According to DFT-PBE, Tl3BiF6 (No. 225) has an electron effective mass of 0.84 m_e.

According to PBE+D3(BJ), ReSTe (P-6m2) has an a-axis length of 3.310 angstrom, a unit cell dimension c of 12.73 angstrom, a ρ_calc of 9.509 g/cm³, an average distance from each atom to its closest neighbor of 2.555 angstrom, a min. Re–1NN distance of 2.398 angstrom and a first-shell Re bond distance (max.) of 2.712 angstrom.